Computed values

According to r²SCAN + SOC, LiBa3TaO6 (space group R-3c) has a spin-orbit-induced spin splitting in the valence band of 0.00 meV, a k-linear spin-splitting coefficient of the valence band of 0.00 eV Å, a spin splitting of the conduction band of 0.00 meV and a coefficient α of the linear-in-k spin splitting in the conduction band of 0.00 eV Å.

According to r²SCAN + SOC, yttrium fluoride (space group P63/mmc) has a spin-orbit-induced spin splitting in the valence band of 0.00 meV, a k-linear spin-splitting coefficient of the valence band of 0.00 eV Å, a spin splitting of the conduction band of 0.00 meV and a coefficient α of the linear-in-k spin splitting in the conduction band of 0.00 eV Å.

At the r²SCAN + SOC level, Br2 F1 In1 (space group C2/m) shows a spin-orbit-induced spin splitting in the valence band of 0.00 meV, a k-linear spin-splitting coefficient of the valence band of 0.00 eV Å, a spin splitting of the conduction band of 0.00 meV and a coefficient α of the linear-in-k spin splitting in the conduction band of 0.00 eV Å.

At the r²SCAN + SOC level, Ba1 Pb1 Se1 Te1 (space group P4/mmm) shows a spin-orbit-induced spin splitting in the valence band of 0.00 meV, a k-linear spin-splitting coefficient of the valence band of 0.00 eV Å, a spin splitting of the conduction band of 0.00 meV and a coefficient α of the linear-in-k spin splitting in the conduction band of 0.00 eV Å.

According to r²SCAN + SOC, Ac1 Cl1 Cr1 O4 (space group C2/m) has a spin-orbit-induced spin splitting in the valence band of 0.00 meV, a k-linear spin-splitting coefficient of the valence band of 0.00 eV Å, a spin splitting of the conduction band of 0.00 meV and a coefficient α of the linear-in-k spin splitting in the conduction band of 0.00 eV Å.

At the r²SCAN + SOC level, C15H14F2O3S (space group P-1) shows a spin-orbit-induced spin splitting in the valence band of 0.00 meV, a k-linear spin-splitting coefficient of the valence band of 0.00 eV Å, a spin splitting of the conduction band of 0.00 meV and a coefficient α of the linear-in-k spin splitting in the conduction band of 0.00 eV Å.

According to r²SCAN + SOC, In1 Se4 Sr2 (space group P-1) has a spin-orbit-induced spin splitting in the valence band of 0.00 meV, a k-linear spin-splitting coefficient of the valence band of 0.00 eV Å, a spin splitting of the conduction band of 0.00 meV and a coefficient α of the linear-in-k spin splitting in the conduction band of 0.00 eV Å.

At the r²SCAN + SOC level, C8H11N3O4Zn (space group P-1) shows a spin-orbit-induced spin splitting in the valence band of 0.00 meV, a k-linear spin-splitting coefficient of the valence band of 0.00 eV Å, a spin splitting of the conduction band of 0.00 meV and a coefficient α of the linear-in-k spin splitting in the conduction band of 0.00 eV Å.

According to r²SCAN + SOC, Ba5 Bi4 (space group Cmce) has a spin-orbit-induced spin splitting in the valence band of 0.00 meV, a k-linear spin-splitting coefficient of the valence band of 0.00 eV Å, a spin splitting of the conduction band of 0.00 meV and a coefficient α of the linear-in-k spin splitting in the conduction band of 0.00 eV Å.

According to r²SCAN + SOC, Rb3Tl3HgF8 (space group R-3m) has a spin-orbit-induced spin splitting in the valence band of 0.00 meV, a k-linear spin-splitting coefficient of the valence band of 0.00 eV Å, a spin splitting of the conduction band of 0.00 meV and a coefficient α of the linear-in-k spin splitting in the conduction band of 0.00 eV Å.

According to r²SCAN + SOC, Ge1 O4 Ti1 (space group I-4m2) has a spin-orbit-induced spin splitting in the valence band of 9 meV and a spin splitting of the conduction band of 0.00 meV.

According to r²SCAN + SOC, Co1 Cu1 S2 (space group P21/m) has a spin-orbit-induced spin splitting in the valence band of 0.00 meV, a k-linear spin-splitting coefficient of the valence band of 0.00 eV Å, a spin splitting of the conduction band of 0.00 meV and a coefficient α of the linear-in-k spin splitting in the conduction band of 0.00 eV Å.

At the r²SCAN + SOC level, barium thiosilicate (space group Pnma) shows a spin-orbit-induced spin splitting in the valence band of 0.00 meV, a k-linear spin-splitting coefficient of the valence band of 0.00 eV Å, a spin splitting of the conduction band of 0.00 meV and a coefficient α of the linear-in-k spin splitting in the conduction band of 0.00 eV Å.

According to r²SCAN + SOC, C10H8N2O4S (space group P-1) has a spin-orbit-induced spin splitting in the valence band of 0.00 meV, a k-linear spin-splitting coefficient of the valence band of 0.00 eV Å, a spin splitting of the conduction band of 0.00 meV and a coefficient α of the linear-in-k spin splitting in the conduction band of 0.00 eV Å.

At the r²SCAN + SOC level, sodium niobate (space group Pnma) shows a spin-orbit-induced spin splitting in the valence band of 0.00 meV, a k-linear spin-splitting coefficient of the valence band of 0.00 eV Å, a spin splitting of the conduction band of 0.00 meV and a coefficient α of the linear-in-k spin splitting in the conduction band of 0.00 eV Å.

According to r²SCAN + SOC, C15H17N3O2S (space group P-1) has a spin-orbit-induced spin splitting in the valence band of 0.00 meV, a k-linear spin-splitting coefficient of the valence band of 0.00 eV Å, a spin splitting of the conduction band of 0.00 meV and a coefficient α of the linear-in-k spin splitting in the conduction band of 0.00 eV Å.

At the r²SCAN + SOC level, Au2 P7 (space group C2/m) shows a spin-orbit-induced spin splitting in the valence band of 0.00 meV, a k-linear spin-splitting coefficient of the valence band of 0.00 eV Å, a spin splitting of the conduction band of 0.00 meV and a coefficient α of the linear-in-k spin splitting in the conduction band of 0.00 eV Å.

At the r²SCAN + SOC level, C3 F1 La2 Na1 O9 (space group P-6m2) shows a spin-orbit-induced spin splitting in the valence band of 0.00 meV and a spin splitting of the conduction band of 0.00 meV.

At the r²SCAN + SOC level, Br3 Ca3 P1 (space group P21/m) shows a spin-orbit-induced spin splitting in the valence band of 0.00 meV, a k-linear spin-splitting coefficient of the valence band of 0.00 eV Å, a spin splitting of the conduction band of 0.00 meV and a coefficient α of the linear-in-k spin splitting in the conduction band of 0.00 eV Å.

At the r²SCAN + SOC level, Ge1 Li4 O6 Pd1 (space group C2) shows a spin-orbit-induced spin splitting in the valence band of 12 meV, a k-linear spin-splitting coefficient of the valence band of 0.08 eV Å and a spin splitting of the conduction band of 7 meV.

At the r²SCAN + SOC level, cesium hexafluorotitanate (space group P-3m1) shows a spin-orbit-induced spin splitting in the valence band of 0.00 meV, a k-linear spin-splitting coefficient of the valence band of 0.00 eV Å, a spin splitting of the conduction band of 0.00 meV and a coefficient α of the linear-in-k spin splitting in the conduction band of 0.00 eV Å.

At the r²SCAN + SOC level, Cs4 F8 K3 Na1 (space group R-3m) shows a spin-orbit-induced spin splitting in the valence band of 0.00 meV, a k-linear spin-splitting coefficient of the valence band of 0.00 eV Å, a spin splitting of the conduction band of 0.00 meV and a coefficient α of the linear-in-k spin splitting in the conduction band of 0.00 eV Å.

At the r²SCAN + SOC level, C18H15NO3 (space group P-1) shows a spin-orbit-induced spin splitting in the valence band of 0.00 meV, a k-linear spin-splitting coefficient of the valence band of 0.00 eV Å, a spin splitting of the conduction band of 0.00 meV and a coefficient α of the linear-in-k spin splitting in the conduction band of 0.00 eV Å.

According to r²SCAN + SOC, C7H8N2S (space group P21/c) has a spin-orbit-induced spin splitting in the valence band of 0.00 meV, a k-linear spin-splitting coefficient of the valence band of 0.00 eV Å, a spin splitting of the conduction band of 0.00 meV and a coefficient α of the linear-in-k spin splitting in the conduction band of 0.00 eV Å.

According to r²SCAN + SOC, BiRuTe (space group P21/c) has a spin-orbit-induced spin splitting in the valence band of 0.00 meV, a k-linear spin-splitting coefficient of the valence band of 0.00 eV Å, a spin splitting of the conduction band of 0.00 meV and a coefficient α of the linear-in-k spin splitting in the conduction band of 0.00 eV Å.

At the r²SCAN + SOC level, In1 Mg2 O6 V1 (space group R3) shows a spin-orbit-induced spin splitting in the valence band of 18 meV and a spin splitting of the conduction band of 0.00 meV.

According to r²SCAN + SOC, yttrium sulfide (space group P21/m) has a spin-orbit-induced spin splitting in the valence band of 0.00 meV, a k-linear spin-splitting coefficient of the valence band of 0.00 eV Å, a spin splitting of the conduction band of 0.00 meV and a coefficient α of the linear-in-k spin splitting in the conduction band of 0.00 eV Å.

According to r²SCAN + SOC, CsLiSO3·2H2O (space group Cm) has a spin-orbit-induced spin splitting in the valence band of 0.00 meV and a spin splitting of the conduction band of 7 meV.

At the r²SCAN + SOC level, Br1 F2 K1 Pb1 (space group Cmcm) shows a spin-orbit-induced spin splitting in the valence band of 0.00 meV, a k-linear spin-splitting coefficient of the valence band of 0.00 eV Å, a spin splitting of the conduction band of 0.00 meV and a coefficient α of the linear-in-k spin splitting in the conduction band of 0.00 eV Å.

According to r²SCAN + SOC, C21H13BF2N2S (space group P-1) has a spin-orbit-induced spin splitting in the valence band of 0.00 meV, a k-linear spin-splitting coefficient of the valence band of 0.00 eV Å, a spin splitting of the conduction band of 0.00 meV and a coefficient α of the linear-in-k spin splitting in the conduction band of 0.00 eV Å.

According to r²SCAN + SOC, bismuth tungstate (space group Cmc21) has a spin-orbit-induced spin splitting in the valence band of 7 meV and a spin splitting of the conduction band of 290 meV.

At the r²SCAN + SOC level, C15H13ClO4 (space group P-1) shows a spin-orbit-induced spin splitting in the valence band of 0.00 meV, a k-linear spin-splitting coefficient of the valence band of 0.00 eV Å, a spin splitting of the conduction band of 0.00 meV and a coefficient α of the linear-in-k spin splitting in the conduction band of 0.00 eV Å.